Q: What does optB88-vdW give for ZrNbC2 (R-3m, no. 166)?
A: The density of states within about 0.2 eV of the Fermi level is 0.324 states/eV per atom and the mean Fermi velocity is 6.138 10⁵ m/s.

Task: estimate the PBEsol result for the (0001) surface of hexagonal diamond Sn (P63/mmc) (11.3 Å film, hydrogen-capped) (remark: doubtful).
Answer: density of states within about 0.2 eV of the Fermi level 0.021 states/eV per atom